First-principles data

Task: estimate the optB88-vdW//rev-vdW-DF2 result for the reaction MoO2(acac)2* → MoO2(CH3C(O)CC(CH3)O)(acac)* + H* on Mo(110) precovered with 11.4 Si per nm² (1.75 nm² cell, acac: acetylacetonate) (remark: the same calculation in rev-vdW-DF2 missed its lab check on clean surfaces' barriers; the barrier may be too high, as the path starts above the reactants' lowest state).
Answer: barrier height from the adsorbed reactant to the transition state 1.92 eV and transition-state level on the energy profile, with the gas-phase reactant as zero -1.43 eV

Q: What does rev-vdW-DF2 give for the elementary step CH3* → CH2* + H* over Rh(111) in the presence of 7.9 preadsorbed CH3 species per nm² (1.01 nm² surface supercell) (remark: this method missed its lab check on clean surfaces' barriers; the layer rearranges into a higher form than its reference, and a lower one may exist; the search may have missed a lower arrangement of the layer)?
A: The barrier height from the adsorbed reactant to the transition state is 0.44 eV, the reverse barrier referenced to the products adsorbed separately is 0.26 eV and the transition-state energy relative to that on the clean surface, both referenced to the gas phase is 0.98 eV.

Task: estimate the RPBE//rev-vdW-DF2 result for the reaction Ru(C2H5)Cp(CO)* → Ru(C2H5)(CO)* + (Cp)* on Ru(10-11) (remark: a bond is so stretched that an adsorbate may be little more than its pieces; the barrier may be far too high, as the path may not begin at the reactant's lowest pose; the path may not begin at the reactant's pose).
Answer: barrier height from the adsorbed reactant to the transition state 1.10 eV